1. La1 Ru2 Si2 (No. 139): PET-OMat-S (machine-learned potential) energy of formation -0.87 eV/atom